Simulation summary

Calculations on the Ru-Cu-Ni-Al compound Ru3CuNiAl5 in Pm, no. 6 with r²SCAN yield a formation energy of -0.71 eV per atom.

Calculations on Mg4BeZnS4Se2 in Amm2, no. 38 with HSE (remark: doubtful: it includes the strain energy of another functional's geometry) yield a formation energy of -1.12 eV per atom.

Calculations on uranium borocarbide (UBC) in Cmcm, no. 63 with r²SCAN+SOC (remark: doubtful: it includes the strain energy of another functional's geometry) yield a formation energy of -0.60 eV per atom.

Calculations on Sc2AsPO8 in Amm2, no. 38 with SevenNet-l3i5 (machine-learned potential) yield a formation energy of -2.53 eV per atom.